| Formula | Symmetry | Method | ΔH_f [eV atom⁻¹] |
|---|---|---|---|
| orthorhombic intermetallic SmCdSn | Pnma | DFT (PBEsol) | -0.58 |
| tetragonal barium copper sulfide (BaCu5S4) | I-4m2 | r2SCAN meta-GGA | -0.68 |
| CdZn26S27 | F-43m | r2SCAN meta-GGA | -0.97 |
| orthorhombic Ba2ScAlPo5 | Cmc21 | r2SCAN meta-GGA | -1.25 |
| tetragonal BaNi2As2 | - | r2SCAN+rVV10 | -0.76 |
| tetragonal LiBiOCl2 | P4/nmm | r2SCAN+rVV10 | -1.69 |
| Na2PbHg3Cl12 | P2/m | HSE06+D3 | -1.06 |
| rhombohedral intermetallic RhIrCu2 | R3m | r2SCAN meta-GGA | 0.05 |
| Li3InO3 | P-31m | r2SCAN meta-GGA | -1.90 |
| HgAl2Te4 | I-4 | HSE06+D3 | -0.44 |
| tetragonal Th2PaO5Te | P4/nmm | r2SCAN+rVV10 | -3.67 |
| orthorhombic TlBO3 | Pnma | r2SCAN+rVV10 | -1.60 |